Calculated properties

At the optB88-vdW//rev-vdW-DF2 level, the loss of one H atom from adsorbed CH3C(O)CHC(CH2)O to the Rh(111) surface, leaving CH2C(O)CHC(CH2)O* and H* (remark: not checked against measurements) shows a reaction energy E_rxn, non-interacting separate adsorbates of -0.29 eV.
At the harmonic transition-state theory on optB88-vdW//rev-vdW-DF2 level, splitting of chemisorbed CH2C into adsorbed CH2 and adsorbed C on C54-TiSi2(111) terminated by Si (remark: the same calculation in rev-vdW-DF2 missed its lab check on barriers) shows a decadic logarithm of the forward rate coefficient in s⁻¹ at 200 °C of 0.2, a decadic logarithm of the forward rate coefficient in s⁻¹ at 300 °C of 2.5 and a decadic logarithm of the forward rate coefficient in s⁻¹ at 400 °C of 4.1.
According to r2SCAN (VASP), Se on Si's site at the intrinsic stacking fault on (111) in Si (space group Fd-3m) (charge 0, relative to its site in the bulk) (remark: not checked against measurements) has a segregation energy in a hexagonally stacked layer 0.4 Å from the fault centre of -0.178 eV, a segregation energy in a hexagonally stacked layer 2.8 Å from the fault centre of 0.076 eV, a segregation energy in a cubic-stacked layer 3.6 Å from the fault centre of -0.099 eV, a segregation energy in a cubic-stacked layer 5.9 Å from the fault centre of 0.053 eV and a segregation energy in a cubic-stacked layer 9.8 Å from the fault centre of -0.005 eV.
According to HSE06-D3(BJ)//r2SCAN+rVV10, the reaction Mo(CO)6 → Mo(CO)5* + CO on 4H-SiC(0001), with one H on each top Si atom (0.98 nm² cell) (remark: not checked against measurements; on the hexagonally stacked one of this polytype's two terraces) has a ΔE_r for forming the adsorbed products from the non-interacting reactants of 0.43 eV, an E(separated products) − E(separated reactants) of 0.62 eV and a reaction energy for desorption of the gaseous product of 0.19 eV.
According to transition-state theory on rev-vdW-DF2//r2SCAN+rVV10, butanethiol adsorbed on H-terminated Si0.5Ge0.5(100)-(2×1) (one H per dimer atom) (supercell area 1.22 nm², p_gas = 10 Pa) (remark: not checked against measurements; one random arrangement of the alloy) has a log10 θ_eq of the intact molecule at 250 °C, neglecting reactions of -9.6.
According to HSE, the (-312) twin grain boundary of β-Ga2O3 (remark: not checked against measurements; a lower structure may exist) has a σ_GB (grain boundary energy) of 1.312 J/m^2.
At the PBE0-D3(BJ)/SMD//B3LYP-D4 level, the aqueous cleavage of the Si-O bond of SiF-O at a corner of the cage Si4O6, whose other corners bear H (a cluster model of SiO2) by H3PO4 (3 additional explicit water molecules, 1 M etchant, associative mechanism) (remark: this method missed its lab check) shows a free energy of the Si–O bond-breaking transition state TS4 relative to the isolated reactants at 25 °C of 26.4 kJ/mol and a Gibbs energy ΔG of the post-reactive complex relative to the reactants at infinite separation (25 °C) of -68.6 kJ/mol.
According to transition-state theory on optB88-vdW//r2SCAN+rVV10, the reaction [C2H3O2]* + MoF6 → F* + [C2H3O2]MoF5* at a full inhibitor layer of acetic acid (bound by AcOH + OH* → C2H3O2* + H2O; 5.4 per nm²), less one molecule per cell, on amorphous Al2O3 with 7.2 OH per nm² (1.11 nm² cell, gas at 10 Pa) (remark: not checked against measurements; from a constrained structure, not a true saddle; one patch of a glass that a learned potential made; the reference layer relaxed to a lower form; the slab has a lower form; with estimated vibrations) has a log10 of the forward rate constant from the adsorbed state (s⁻¹) at 400 °C of 3.9.
According to r²SCAN, an O vacancy capturing one H in amorphous In-Ga-O (In:Ga = 1:1) (remark: a learned potential made the glass; not checked against measurements; in r2SCAN it would probably ionise first at some sites) has a σ_sites of the minimum single-hop barrier for H moving from a metal to a hydroxyl, q = +1 of 0.29 eV and a lowest single-hop barrier, standard deviation over sites (q = +1, H moves among the metals) of 0.75 eV.
At the r2SCAN+rVV10//rev-vdW-DF2 level, the reaction MoCp(CO)2(NO)* → MoCp(CO)2* + NO* on Mo(110) (remark: the same calculation in rev-vdW-DF2 missed its lab check; an earlier saddle may be higher; it probably has a faster way to split) shows an intrinsic activation energy of the surface step, from the adsorbed reactant of 0.51 eV and a transition-state energy relative to the gas-phase reactant of -6.26 eV.
At the rev-vdW-DF2 level, Ir(Me-amd)(CO)2 adsorbed on Si-terminated IrSi(011) (axes b < a < c) (Me-amd: N,N'-dimethylacetamidinate) (remark: this method missed its lab check) shows an E_ads (negative if bound) of -3.57 eV and a formation energy referenced to solid Ir and gas-phase CH4, NH3, H2O and H2 of 5.52 eV.
At the PBE0-D3(BJ) level, the gas-phase reaction MgI → Mg + I shows a reactant Mg-I distance to the leaving group of 2.589 angstrom, a total Wiberg-Mayer bond index to the leaving ligand of 0.46, a relaxed bond force constant k_relaxed for the bond that dissociates of 114 N/m, an atoms-in-molecules (AIM) charge on the leaving ligand in the reactant of -0.82 e and a vertical electronic dissociation energy (unrelaxed fragments) of 228 kJ/mol.
At the RPBE//rev-vdW-DF2 level, the reaction of adsorbed SiF with adsorbed H to form adsorbed HF and adsorbed Si on iridium (211) (remark: not checked against measurements) shows a reaction energy E_rxn, non-interacting separate adsorbates of 2.01 eV.
At the CCSD(T)//ωB97X-D3(BJ) level, dissociative electron ionisation of an isolated NiHI molecule into NiI⁺, atomic hydrogen and 2 outgoing electrons (remark: not checked against measurements; a ground state's spin is unsure) shows a 0 K thermochemical limit for the reaction of 10.81 eV.
At the non-spin-polarized r2SCAN+rVV10//rev-vdW-DF2 level, the reaction SiOCH(CH2N(CH3)2)(CH3)* → dmap* + Si* on NiSi(111) (dmap: 1-dimethylamino-2-propoxide) (remark: the same calculation in rev-vdW-DF2 missed its lab check; these minima needn't be the lowest) shows a forward activation energy from the local minimum immediately preceding the transition state of 0.024 eV and a reverse activation barrier from the local minimum immediately after the transition state of 1.068 eV.
According to optB88-vdW//r2SCAN+rVV10, the reaction AlMe2(OiPr) → AlMe(OiPr)* + Me* (AlMe2(OiPr) = isopropoxodimethylaluminium) at a full inhibitor layer of acetylacetone (enol) (bound by Hacac → C5H7O2* + ½ H2; 2.7 per nm²) on bare W(110) (1.48 nm² cell) (remark: not checked against measurements) has a ΔE_r for forming the adsorbed products from the non-interacting reactants of 0.25 eV.
At the B2GP-PLYP-D3(BJ)//ωB97X-D3(BJ) level, dissociative electron ionisation of an isolated SiH2ClBr molecule into SiHClBr⁺, atomic hydrogen and 2 outgoing electrons (remark: not checked against measurements) shows a 0 K thermochemical limit for the reaction of 11.42 eV.
According to HSE06 on r2SCAN geometries, an H atom (neighbours Zn at 1.77 Å (which has 4 O), In at 2.38 Å (5 O); nearest O at 2.29 and 2.43 Å) with the most spin in its sphere at interstitial H (charge 0; as H on metal; nearest metals Zn at 1.8 Å, In at 2.4 Å, Zn at 2.6 Å, In at 2.7 Å and Zn at 2.8 Å) in InGaZnO4 in a low-density amorphous state at 5.24 g/cm³ (remark: a learned potential made the glass; the structure isn't a minimum in HSE06; this form is never the stable one in HSE06) has an integrated s spin density within the atom's PAW sphere of 0.236 electrons.
At the r2SCAN ΔSCF on r2SCAN+rVV10 geometries level, a Cl atom (bonded to Si and Co of the surface; one of 2 alike) of reacted Cl2 (split into 2 × Cl (on Co and Si)) on CoSi2(111) (bare, Si-Co-Si termination) (surface concentration Γ = 0.91 nm⁻²) (remark: its lab check passed, but had no case like this; other products may be lower) shows a binding energy of the Cl 2p3/2 photoemission line (zero at the Fermi level, calibrated using one measured line) of 198.73 eV.
According to harmonic transition-state theory on optB88-vdW//rev-vdW-DF2, the reaction CCCC* → 2 C2* on Si-terminated NbSi2(10-12) (remark: the same calculation in rev-vdW-DF2 missed its lab check on barriers) has a decadic logarithm of the forward rate coefficient in s⁻¹ at 200 °C of -0.2, a decadic logarithm of the forward rate coefficient in s⁻¹ at 300 °C of 2.3, a decadic logarithm of the forward rate coefficient in s⁻¹ at 400 °C of 4.0 and a log10 k_b (s⁻¹ per site, unit coverages) at 300 °C of 9.4.
At the r2SCAN ΔSCF on r2SCAN+rVV10 geometries level, a surface Ru atom (bonded to H, 6 Al and 4 Ru, and to C of the adsorbate; 0.1 Å above the adsorbate-free surface's top heavy atom; one of 2 alike) beside reacted GaEt3 (split into C2H5Ga (on Al and Ru) and 2 × C2H5 (on Ru)) on bare RuAl(110) (coverage 1.00 per nm²) (remark: its lab check passed, but had no case like this; its calibration, in a metal, may not carry over; other products may be lower) shows a binding energy of the Ru 3d5/2 photoemission line (zero at the Fermi level, calibrated using one measured line) of 278.74 eV.
At the scalar-relativistic r2SCAN level, a free pair of neutral neon and nickel atoms (most stable electronic state found, plus sign indicates excess positive charge on the Ni side) shows a μ at 0.15 Å separation of -1.76 D, a μ at 0.2 Å separation of -1.12 D, a μ at 0.25 Å separation of -0.56 D, a μ at 0.3 Å separation of 1.29 D, a μ at 0.35 Å separation of 1.39 D and a μ at 0.4 Å separation of 0.68 D.
According to r2SCAN+rVV10, one H2 molecule in amorphous HfSiO4 network (at the minimum-energy site of one simulation cell, centre 2.63 Å from the closest atom of the guest-free glass, closest contact H···O = 2.26 Å) (remark: not checked against measurements; a learned potential made the glass) has an incorporation energy relative to the isolated gas species (negative if bound) of -0.16 eV and a ZPE correction to the solution energy of 0.10 eV.
According to LC-ωPBE-D3(BJ)/SMD//B3LYP-D4, the oxidation by aqueous H2O2 of the Si–Si bond in silicon modeled as a Si(SiH3)2(OH)–SiH3 cluster (3 additional explicit water molecules, 1 M etchant, stepwise oxidation) (remark: this method missed its lab check; in ωB97M-V/SMD it lies below a neighboring minimum, so is no barrier from that side) has a Gibbs free energy of the first transition state (Si-O bond formation and H transfer) relative to the separated reactants at 25 °C of 82.2 kJ/mol.